Calculated properties

Calculations on Al_In-H complex near the a-HfO2/a-In2O3 interface (depth in a-In2O3 = 0.3 Å, relative to interface 1) with HISS (remark: one site in one model; shallow levels aren't counted) yield a stable charge across the gap of amorphous In2O3 of 1 e.